Relaxed structures from a DFT study of a C vacancy near the interface of SiO2 on 4H-SiC(1-100)

They can include metastable forms and reference structures, such as a clean host or a free molecule. Learned potentials proposed many of the starting structures, and made any amorphous part.

A periodic cell (C79H4O69Si112, charge +1, net moment 1 μB), relaxed in HSE06:
264
Lattice="12.3112 0 0 0 10.0772 0 -0.1149 0.7693 25.09" pbc="T T T"
Si 7.638 5.161 0.194
Si 4.544 5.27 0.185
C 7.781 7.065 0.216
C 4.627 7.183 0.168
H 3.056 10.015 0.192
Si 1.495 5.284 0.329
C 1.508 7.174 0.256
Si 10.762 5.134 0.367
C 10.758 7.026 0.381
Si 3.044 2.775 1.126
C 9.165 4.53 1.144
C 6.092 4.566 1.065
Si 3.077 7.749 1.142
Si 6.184 7.76 1.069
Si 0.001 2.639 1.175
Si 6.114 2.681 1.154
Si 9.201 2.685 1.247
C 0.004 4.524 1.19
C 3.051 4.667 1.197
Si 9.231 7.745 1.216
Si 12.297 7.748 1.196
C 3.063 9.617 1.216
C 6.186 9.643 1.181
C 9.209 9.641 1.205
C 12.252 9.627 1.216
Si 4.612 0.191 2.034
C 1.549 2.074 2.041
C 4.567 2.089 2.015
Si 1.518 0.181 2.053
Si 7.682 0.177 2.108
Si 10.741 0.173 2.112
C 7.648 2.073 2.087
C 10.761 2.068 2.089
Si 6.128 5.203 2.883
Si 9.195 5.197 2.927
C 3.072 7.123 2.932
C 6.167 7.102 2.868
Si -0.012 5.186 2.958
Si 3.063 5.237 2.958
C -0.009 7.086 2.957
C 9.224 7.092 2.967
Si 1.533 2.691 3.819
Si 4.587 2.694 3.803
Si 7.665 2.69 3.84
Si 10.76 2.687 3.844
C 4.603 4.584 3.816
C 7.659 4.578 3.817
C 10.743 4.574 3.829
Si 1.531 7.73 3.829
Si 4.622 7.736 3.79
Si 7.68 7.719 3.824
Si 10.765 7.715 3.846
C 1.519 9.618 3.833
C 4.613 9.624 3.817
C 1.528 4.58 3.853
C 7.684 9.607 3.865
C 10.754 9.604 3.87
Si -0.011 0.166 4.726
Si 3.066 0.167 4.702
Si 6.139 0.17 4.717
Si 9.22 0.163 4.741
C -0.007 2.063 4.716
C 3.062 2.062 4.708
C 6.123 2.063 4.706
C 9.216 2.06 4.722
Si 1.52 5.207 5.62
Si 4.606 5.209 5.588
Si 7.673 5.207 5.595
Si 10.751 5.205 5.603
C 1.528 7.101 5.616
C 4.615 7.105 5.581
C 7.682 7.098 5.606
C 10.762 7.095 5.622
Si -0.013 2.685 6.481
Si 3.06 2.686 6.471
Si 6.134 2.684 6.47
Si 9.222 2.684 6.484
C -0.029 4.574 6.509
C 3.068 4.576 6.5
C 6.134 4.571 6.48
C 9.219 4.573 6.495
Si -0.015 7.719 6.503
Si 3.075 7.721 6.48
Si 6.146 7.725 6.481
Si 9.224 7.72 6.497
C -0.011 9.608 6.505
C 3.063 9.61 6.486
C 6.143 9.613 6.494
C 9.228 9.608 6.513
C 1.521 2.056 7.366
C 4.593 2.057 7.351
C 7.679 2.057 7.351
C 10.768 2.061 7.378
Si 1.527 10.239 7.373
Si 4.6 10.239 7.36
Si 7.686 10.241 7.372
Si 10.769 10.237 7.39
Si 6.137 5.202 8.243
Si 3.067 5.203 8.275
Si 9.22 5.204 8.27
Si 12.272 5.201 8.287
C -0.021 7.091 8.294
C 3.077 7.096 8.271
C 6.153 7.094 8.259
C 9.227 7.095 8.281
Si 1.515 2.675 9.122
Si 4.599 2.687 9.1
Si 7.687 2.68 9.109
Si 10.761 2.687 9.142
C 1.505 4.562 9.15
C 7.673 4.569 9.116
Si 1.531 7.716 9.143
Si 4.628 7.711 9.148
C 4.605 9.598 9.134
C 7.694 9.608 9.147
C 4.614 4.573 9.175
C 10.735 4.576 9.234
Si 7.688 7.722 9.153
Si 10.752 7.707 9.191
C 1.524 9.605 9.163
C 10.778 9.596 9.175
C 6.13 2.056 9.948
C 3.056 2.033 9.99
C 9.234 2.039 9.984
Si 3.076 10.212 10.017
Si 6.145 10.246 9.99
Si 9.238 10.232 10.033
C -0.01 2.06 10.055
Si -0.009 10.229 10.065
Si 1.5 5.205 10.903
Si 7.659 5.208 10.861
C 1.537 7.098 10.92
C 4.652 7.091 10.946
C 7.692 7.103 10.937
Si 4.648 5.193 10.97
C 10.745 7.098 11.02
Si 10.719 5.205 11.057
Si 9.251 2.637 11.749
Si 3.073 2.679 11.701
Si 6.135 2.667 11.694
C 6.14 9.637 11.745
Si -0.031 2.698 11.801
C 3.022 4.533 11.758
C 9.101 4.498 11.838
Si 0.01 7.711 11.824
Si 3.102 7.676 11.789
Si 6.179 7.777 11.822
C 3.082 9.584 11.83
C 9.262 9.622 11.818
C 0 4.568 11.931
C 6.206 4.556 11.86
Si 9.191 7.759 11.875
C 0.01 9.605 11.897
O 1.547 1.952 12.401
C 7.681 1.961 12.396
C 4.552 2.071 12.595
Si 7.683 10.245 12.617
C 10.802 2.035 12.682
Si 1.573 10.231 12.674
Si 4.636 10.257 12.675
Si 10.766 10.239 12.782
O 8.637 4.668 13.225
O 3.204 6.885 13.233
O 0.053 7.013 13.311
Si 3.025 5.28 13.446
O 6.371 7.518 13.448
O 8.956 7.464 13.495
Si 7.021 4.536 13.605
Si 0.146 5.415 13.634
H 10.726 2.458 13.693
O 7.653 9.681 14.144
H 4.675 9.822 14.084
Si 4.799 2.961 14.174
O 4.212 4.506 14.217
O 1.62 5.028 14.203
O 6.423 3.134 14.269
Si 7.665 8.053 14.338
O 1.707 10.026 14.256
O 10.796 9.815 14.354
O 11.406 5.057 14.791
O 6.817 5.462 14.907
O 4.083 2.224 15.401
O 2.842 7.977 15.655
Si 1.769 9.193 15.668
O 7.69 7.869 15.943
O 0.274 8.621 15.904
Si 11.191 9.457 15.892
Si 11.246 4.712 16.371
Si 6.095 5.375 16.37
O 5.072 6.629 16.411
O 10.947 3.129 16.477
O 9.996 8.705 16.629
O 11.519 0.683 16.757
Si 4.085 3.018 16.833
O 5.365 3.984 16.77
Si 3.997 7.752 16.79
O 2.249 10.245 16.8
O 2.841 4.023 17.01
O 9.975 5.473 16.979
O 4.627 9.247 17.066
O 0.321 5.01 17.189
Si 8.538 8.399 17.259
O 7.28 5.368 17.425
Si 11.671 2.082 17.476
O 0.901 2.515 17.676
Si 3.582 10.332 17.738
Si 1.458 4.027 17.831
O 4.111 1.782 17.882
Si 8.741 5.581 18.029
O 7.807 9.685 17.969
O 3.232 7.325 18.152
O 8.706 7.191 18.357
O 11.04 2.144 18.945
O 8.898 4.398 19.139
O 3.246 9.762 19.215
O 1.806 4.384 19.359
Si 3.34 8.165 19.541
Si 8.021 10.248 19.514
O 9.588 9.837 19.66
O 7.886 1.83 19.781
O 4.809 7.85 20.124
Si 8.553 3.292 20.313
O 2.079 7.745 20.426
O 11.699 8.225 20.369
Si 11.278 2.208 20.548
O 7.008 9.356 20.468
Si 10.671 9.426 20.782
Si 1.218 4.391 20.869
O 0.192 3.149 21.001
O 0.439 5.807 21.035
O 11.525 0.7 21.085
O 9.901 2.847 21.093
Si 0.633 7.416 21.061
Si 6.102 8.108 21.059
O 6.92 6.713 21.234
O 7.768 4.224 21.418
O 2.441 4.172 21.942
O 9.684 9.003 21.979
Si 7.785 5.683 22.159
O 9.227 6.453 22.348
O 5.486 8.365 22.523
O 0.649 7.917 22.582
Si 9.379 7.903 23.087
O 2.95 8.979 23.148
Si 2.751 4.511 23.497
Si 4.488 8.934 23.632
O 7.314 5.487 23.714
Si 1.423 8.797 23.668
O 0.782 10.305 23.715
O 4.101 5.418 23.767
O 4.982 10.494 23.768
O 7.663 0.892 23.888
O 10.507 0.861 23.925
O 1.467 5.417 23.922
O 8.011 8.242 23.938
H 10.694 5.49 24.045
O 10.656 8.106 24.069
Si 11.995 1.031 24.59
Si 6.19 1.111 24.578
Si 9.084 1.197 24.629
O 2.87 3.263 24.571
O -0.081 2.646 24.79
O 5.979 2.718 24.769
O 9.094 2.817 24.84

A periodic cell (C79H4O69Si112), relaxed in HSE06:
264
Lattice="12.3112 0 0 0 10.0772 0 -0.1149 0.7693 25.09" pbc="T T T"
Si 7.634 5.157 0.191
Si 4.54 5.266 0.181
C 7.778 7.061 0.212
C 4.624 7.18 0.163
H 3.054 10.013 0.188
Si 1.491 5.282 0.327
C 1.504 7.172 0.25
Si 10.758 5.131 0.366
C 10.754 7.023 0.377
Si 3.041 2.771 1.123
C 9.161 4.527 1.14
C 6.087 4.563 1.059
Si 3.073 7.746 1.14
Si 6.181 7.756 1.068
Si -0.003 2.635 1.172
Si 6.111 2.677 1.151
Si 9.197 2.682 1.244
C 0.001 4.522 1.186
C 3.048 4.664 1.192
Si 9.228 7.741 1.214
Si 12.293 7.745 1.194
C 3.06 9.614 1.211
C 6.183 9.64 1.177
C 9.206 9.637 1.201
C 12.248 9.624 1.211
Si 4.608 0.187 2.034
C 1.546 2.071 2.033
C 4.563 2.086 2.009
Si 1.515 0.178 2.052
Si 7.678 0.173 2.107
Si 10.737 0.17 2.111
C 7.644 2.07 2.081
C 10.757 2.064 2.083
Si 6.124 5.199 2.882
Si 9.191 5.193 2.926
C 3.069 7.12 2.926
C 6.163 7.098 2.863
Si 3.06 5.233 2.956
Si 12.295 5.183 2.958
C -0.013 7.083 2.951
C 9.221 7.089 2.962
Si 1.53 2.687 3.815
Si 4.584 2.69 3.801
Si 7.661 2.686 3.839
Si 10.756 2.684 3.841
C 1.525 4.577 3.846
C 4.6 4.581 3.811
C 7.655 4.575 3.812
C 10.739 4.571 3.824
Si 1.528 7.727 3.829
Si 4.619 7.733 3.79
Si 7.676 7.715 3.825
Si 10.761 7.711 3.846
C 1.516 9.615 3.827
C 4.61 9.621 3.813
C 7.68 9.603 3.86
C 10.75 9.601 3.865
Si -0.014 0.163 4.725
Si 3.063 0.163 4.702
Si 6.135 0.166 4.719
Si 9.216 0.16 4.742
C -0.008 2.06 4.705
C 3.058 2.059 4.699
C 6.12 2.06 4.699
C 9.212 2.057 4.714
Si 1.518 5.204 5.619
Si 4.603 5.205 5.589
Si 7.669 5.202 5.596
Si 10.746 5.201 5.603
C 1.524 7.097 5.61
C 4.612 7.101 5.576
C 7.678 7.094 5.601
C 10.758 7.091 5.616
Si -0.015 2.681 6.474
Si 3.057 2.682 6.468
Si 6.13 2.679 6.47
Si 9.218 2.679 6.483
C 3.064 4.572 6.494
C 6.13 4.568 6.477
C 9.214 4.57 6.489
C 12.28 4.57 6.5
Si -0.019 7.716 6.503
Si 3.072 7.718 6.481
Si 6.143 7.721 6.484
Si 9.219 7.717 6.5
C -0.014 9.604 6.498
C 3.06 9.606 6.48
C 6.14 9.609 6.49
C 9.224 9.605 6.508
C 4.586 2.054 7.339
C 7.675 2.054 7.342
C 1.519 2.052 7.357
C 10.771 2.057 7.359
Si 1.524 10.235 7.372
Si 4.597 10.236 7.363
Si 7.682 10.238 7.378
Si 10.765 10.235 7.391
Si 6.136 5.196 8.249
Si 3.067 5.199 8.277
Si 9.213 5.199 8.274
Si 12.268 5.198 8.284
C -0.025 7.088 8.285
C 3.073 7.092 8.265
C 6.149 7.09 8.254
C 9.221 7.09 8.275
Si 1.513 2.67 9.12
Si 4.599 2.682 9.097
Si 7.685 2.671 9.113
Si 10.758 2.682 9.129
C 1.501 4.558 9.14
C 7.669 4.565 9.116
Si 1.527 7.713 9.139
C 4.603 9.592 9.13
C 7.691 9.604 9.146
C 4.61 4.57 9.172
C 10.734 4.574 9.219
Si 4.626 7.706 9.152
Si 7.683 7.72 9.159
Si 10.745 7.705 9.19
C 1.52 9.601 9.156
C 10.771 9.593 9.168
C 6.117 2.052 9.929
C 3.053 2.029 9.981
C 9.247 2.042 9.953
C -0.011 2.056 10.042
Si 3.075 10.208 10.015
Si 6.145 10.25 10.002
Si 9.231 10.242 10.042
Si -0.016 10.226 10.059
Si 1.495 5.198 10.898
Si 7.652 5.196 10.878
C 1.531 7.092 10.911
C 4.65 7.081 10.945
C 7.685 7.098 10.934
Si 4.659 5.176 10.984
C 10.737 7.09 11.009
Si 10.704 5.19 11.05
Si 6.192 2.622 11.698
Si 9.189 2.599 11.744
Si 3.08 2.672 11.698
Si -0.048 2.69 11.793
C 3.014 4.527 11.751
C 9.104 4.484 11.833
Si -0.001 7.707 11.811
Si 3.098 7.672 11.78
Si 6.177 7.785 11.825
C 3.077 9.579 11.824
C 6.136 9.639 11.751
C 9.258 9.62 11.817
C 6.206 4.522 11.866
C -0.007 4.562 11.918
Si 9.183 7.764 11.871
C 0.005 9.599 11.888
O 1.542 1.942 12.388
C 7.685 1.992 12.448
C 4.551 2.066 12.594
Si 7.684 10.326 12.625
C 10.791 2.026 12.661
Si 1.567 10.229 12.66
Si 4.637 10.257 12.674
Si 10.753 10.239 12.77
O 8.658 4.689 13.216
O 3.181 6.884 13.226
O 0.037 7.009 13.3
Si 3.005 5.278 13.437
O 6.358 7.51 13.447
O 8.957 7.457 13.487
Si 7.057 4.414 13.613
Si 0.128 5.41 13.616
H 10.694 2.454 13.666
O 7.654 9.669 14.133
H 4.655 9.809 14.079
Si 4.762 2.957 14.178
O 4.173 4.507 14.225
O 1.597 5.029 14.195
O 1.693 10.019 14.246
Si 7.659 8.052 14.315
O 10.801 9.811 14.348
O 6.346 3.136 14.403
O 11.393 5.054 14.784
O 6.844 5.43 14.878
O 4.006 2.235 15.4
O 2.835 7.972 15.646
Si 1.761 9.187 15.653
O 7.687 7.856 15.929
O 0.268 8.616 15.908
Si 11.183 9.451 15.88
Si 6.093 5.355 16.32
Si 11.226 4.707 16.356
O 5.081 6.629 16.369
O 10.932 3.123 16.473
O 9.994 8.697 16.63
O 11.505 0.672 16.763
Si 4.057 3.027 16.825
O 5.328 4 16.793
Si 4.007 7.744 16.761
O 2.238 10.236 16.792
O 2.815 4.034 17.022
O 9.957 5.465 16.97
O 4.624 9.246 17.049
O 0.292 5.007 17.193
Si 8.526 8.388 17.236
O 7.26 5.356 17.406
Si 11.654 2.077 17.468
O 0.882 2.511 17.68
Si 3.577 10.331 17.717
Si 1.432 4.027 17.829
O 4.093 1.783 17.875
Si 8.716 5.576 18.008
O 7.8 9.676 17.96
O 3.252 7.312 18.134
O 8.687 7.184 18.346
O 11.025 2.146 18.942
O 8.878 4.396 19.129
O 3.247 9.753 19.197
O 1.777 4.383 19.362
Si 3.341 8.156 19.516
Si 8.011 10.242 19.498
O 9.578 9.837 19.658
O 7.872 1.825 19.771
O 4.8 7.843 20.125
Si 8.536 3.29 20.299
O 2.073 7.735 20.4
O 11.695 8.229 20.362
Si 11.261 2.209 20.542
O 7 9.353 20.461
Si 10.663 9.426 20.774
Si 1.198 4.39 20.87
O 0.169 3.152 21.011
O 0.426 5.811 21.042
Si 0.631 7.418 21.049
O 11.513 0.701 21.082
O 9.881 2.844 21.087
Si 6.096 8.105 21.052
O 6.914 6.711 21.232
O 7.755 4.22 21.412
O 2.426 4.17 21.939
O 9.681 8.996 21.974
Si 7.778 5.678 22.154
O 9.222 6.446 22.344
O 5.483 8.364 22.519
O 0.655 7.924 22.569
Si 9.376 7.897 23.082
O 2.949 8.982 23.145
Si 2.743 4.51 23.493
Si 4.487 8.932 23.629
O 7.309 5.484 23.71
Si 1.422 8.797 23.665
O 0.779 10.304 23.711
O 4.094 5.416 23.761
O 4.981 10.491 23.764
O 7.66 0.889 23.884
O 10.503 0.857 23.921
O 1.46 5.417 23.918
O 8.008 8.238 23.933
H 10.69 5.487 24.044
O 10.654 8.099 24.063
Si 11.991 1.028 24.588
Si 6.188 1.108 24.577
Si 9.08 1.194 24.628
O 2.865 3.261 24.564
O -0.086 2.644 24.784
O 5.976 2.715 24.764
O 9.09 2.813 24.835

A periodic cell (C79H4O69Si112, charge -1, net moment 1 μB), relaxed in HSE06:
264
Lattice="12.3112 0 0 0 10.0772 0 -0.1149 0.7693 25.09" pbc="T T T"
Si 7.635 5.162 0.194
Si 4.539 5.272 0.182
C 7.778 7.066 0.212
C 4.623 7.186 0.164
H 3.053 10.019 0.187
Si 1.49 5.287 0.329
C 1.504 7.178 0.251
Si 10.758 5.137 0.369
C 10.754 7.029 0.378
Si 3.04 2.776 1.125
C 9.161 4.532 1.139
C 6.086 4.568 1.056
Si 3.072 7.752 1.145
Si 6.181 7.761 1.07
Si -0.004 2.64 1.174
Si 6.11 2.682 1.151
Si 9.197 2.687 1.244
C 0 4.527 1.185
C 3.047 4.67 1.19
Si 9.228 7.747 1.217
Si 12.293 7.751 1.198
C 3.059 9.62 1.21
C 6.183 9.645 1.176
C 9.206 9.643 1.2
C 12.248 9.629 1.211
Si 4.607 0.193 2.037
C 1.545 2.077 2.032
C 4.562 2.092 2.007
Si 1.515 0.184 2.055
Si 7.678 0.179 2.109
Si 10.737 0.176 2.115
C 7.643 2.075 2.077
C 10.757 2.071 2.081
Si 6.123 5.205 2.884
Si 9.191 5.199 2.93
C 3.068 7.125 2.925
C 6.163 7.104 2.861
Si 3.059 5.239 2.958
Si 12.295 5.189 2.961
C -0.013 7.089 2.951
C 9.221 7.095 2.961
Si 1.529 2.693 3.819
Si 4.582 2.696 3.804
Si 7.66 2.693 3.839
Si 10.756 2.69 3.844
C 1.526 4.583 3.843
C 4.599 4.587 3.809
C 7.653 4.581 3.807
C 10.739 4.578 3.822
Si 1.527 7.733 3.834
Si 4.618 7.738 3.793
Si 7.676 7.722 3.827
C 1.515 9.621 3.826
C 4.609 9.627 3.811
Si 10.761 7.718 3.851
C 7.68 9.61 3.857
C 10.75 9.607 3.863
Si -0.015 0.171 4.731
Si 3.062 0.169 4.707
Si 6.135 0.172 4.721
Si 9.216 0.168 4.745
C -0.01 2.067 4.705
C 3.057 2.065 4.697
C 6.119 2.066 4.695
C 9.21 2.065 4.708
Si 1.518 5.209 5.622
Si 4.601 5.21 5.593
Si 7.667 5.208 5.597
Si 10.747 5.208 5.609
C 1.524 7.103 5.608
C 4.611 7.106 5.573
C 7.677 7.101 5.597
C 10.758 7.099 5.615
Si -0.018 2.689 6.484
Si 3.054 2.687 6.472
Si 6.129 2.684 6.472
Si 9.219 2.687 6.484
C -0.029 4.578 6.495
C 3.064 4.578 6.492
C 6.129 4.573 6.473
C 9.21 4.578 6.481
Si -0.019 7.726 6.509
Si 3.071 7.723 6.485
Si 6.142 7.726 6.485
Si 9.219 7.727 6.502
C -0.014 9.614 6.497
C 3.06 9.611 6.478
C 6.141 9.614 6.486
C 9.225 9.614 6.505
C 4.585 2.058 7.334
C 7.675 2.061 7.335
C 1.518 2.06 7.359
C 10.762 2.072 7.357
Si 1.524 10.243 7.38
Si 4.598 10.24 7.365
Si 7.684 10.246 7.379
Si 10.765 10.253 7.397
C 6.149 7.093 8.248
Si 3.064 5.201 8.282
Si 6.134 5.199 8.252
Si 9.217 5.213 8.268
Si 12.264 5.211 8.283
C -0.024 7.101 8.284
C 3.074 7.094 8.261
C 9.219 7.103 8.269
Si 1.519 2.673 9.135
Si 4.592 2.681 9.101
Si 7.686 2.678 9.111
C 1.498 4.564 9.142
C 7.67 4.573 9.111
Si 1.529 7.719 9.144
C 4.607 9.592 9.124
C 7.694 9.608 9.14
Si 10.756 2.71 9.155
C 4.608 4.569 9.167
C 10.733 4.602 9.197
Si 4.627 7.705 9.152
Si 7.683 7.726 9.156
Si 10.744 7.72 9.194
C 1.525 9.603 9.154
C 10.776 9.607 9.166
C 6.118 2.054 9.916
C 3.06 2.027 9.982
C 9.236 2.049 9.953
C -0.007 2.057 10.015
Si 3.08 10.207 10.02
Si 6.149 10.253 9.996
Si 9.234 10.254 10.042
Si -0.006 10.241 10.07
Si 1.493 5.203 10.909
Si 7.645 5.203 10.879
C 1.535 7.098 10.911
C 4.655 7.07 10.936
C 7.684 7.104 10.928
Si 4.647 5.163 10.986
Si 10.699 5.191 11.042
C 10.727 7.113 11.001
Si 3.059 2.628 11.73
Si 6.183 2.621 11.688
Si 9.174 2.619 11.747
Si 11.976 2.849 11.66
C 6.149 9.639 11.741
C 3.01 4.507 11.753
C 9.092 4.501 11.841
Si -0.002 7.73 11.808
Si 3.108 7.666 11.777
Si 6.176 7.785 11.815
C 3.1 9.551 11.816
C 9.259 9.634 11.818
C 6.198 4.521 11.86
C -0.019 4.651 11.918
Si 9.184 7.78 11.86
C 0.023 9.622 11.889
O 1.734 1.851 12.476
C 7.667 2.014 12.455
C 4.584 2.06 12.576
Si 7.686 10.345 12.622
C 10.719 2.026 12.694
Si 1.611 10.252 12.662
Si 4.647 10.253 12.66
Si 10.766 10.25 12.767
O 8.643 4.714 13.223
O 3.198 6.871 13.222
O 0.04 7.052 13.309
Si 3 5.264 13.431
O 6.356 7.515 13.44
O 8.955 7.471 13.48
Si 7.05 4.391 13.604
Si 0.138 5.45 13.611
H 10.662 2.451 13.7
O 7.651 9.68 14.131
H 4.669 9.803 14.067
Si 4.761 2.937 14.161
O 4.157 4.483 14.234
O 1.595 5.053 14.211
O 1.698 9.915 14.24
Si 7.656 8.063 14.3
O 10.809 9.796 14.348
O 6.339 3.131 14.426
O 11.4 5.09 14.787
O 6.824 5.42 14.865
O 4.012 2.21 15.392
O 2.814 7.905 15.681
Si 1.75 9.131 15.651
O 7.677 7.86 15.918
O 0.251 8.589 15.946
Si 11.18 9.443 15.877
Si 11.245 4.718 16.347
Si 6.094 5.321 16.309
O 5.083 6.593 16.397
O 10.947 3.132 16.461
O 9.982 8.704 16.638
O 11.496 0.67 16.761
Si 4.064 2.998 16.813
O 5.336 3.97 16.814
Si 4 7.7 16.776
O 2.233 10.195 16.783
O 2.826 4.009 17.026
O 9.984 5.47 16.99
O 4.617 9.205 17.054
O 0.309 5.002 17.195
Si 8.513 8.387 17.224
O 7.281 5.322 17.38
Si 11.656 2.076 17.455
O 0.884 2.501 17.687
Si 3.569 10.3 17.701
Si 1.443 4.015 17.825
O 4.09 1.751 17.863
Si 8.721 5.572 17.997
O 7.789 9.673 17.963
O 3.26 7.275 18.162
O 8.666 7.18 18.336
O 11.02 2.153 18.931
O 8.878 4.4 19.133
O 3.241 9.737 19.192
O 1.784 4.376 19.362
Si 3.342 8.146 19.523
Si 8.008 10.241 19.496
O 9.576 9.837 19.657
O 7.872 1.825 19.772
O 4.801 7.845 20.141
Si 8.538 3.291 20.296
O 2.076 7.733 20.416
O 11.697 8.227 20.364
Si 11.261 2.211 20.529
O 7.002 9.356 20.469
Si 10.664 9.427 20.77
Si 1.2 4.389 20.865
O 0.168 3.152 21.006
O 0.426 5.809 21.041
O 11.516 0.702 21.07
O 9.883 2.842 21.083
Si 0.631 7.417 21.054
Si 6.098 8.109 21.061
O 6.917 6.713 21.238
O 7.759 4.221 21.415
O 2.423 4.171 21.941
O 9.685 8.998 21.973
Si 7.783 5.68 22.156
O 9.226 6.45 22.341
O 5.488 8.367 22.529
O 0.652 7.925 22.573
Si 9.379 7.901 23.083
O 2.949 8.985 23.144
Si 2.741 4.516 23.495
Si 4.486 8.936 23.634
O 7.315 5.487 23.71
Si 1.421 8.8 23.668
O 0.776 10.308 23.708
O 4.092 5.423 23.758
O 4.981 10.497 23.762
O 7.66 0.894 23.884
O 10.502 0.862 23.92
O 1.459 5.425 23.917
O 8.011 8.24 23.93
H 10.691 5.497 24.045
O 10.655 8.104 24.063
Si 11.99 1.033 24.591
Si 6.188 1.113 24.58
Si 9.08 1.199 24.63
O 2.863 3.267 24.563
O -0.086 2.649 24.782
O 5.974 2.72 24.761
O 9.091 2.819 24.833
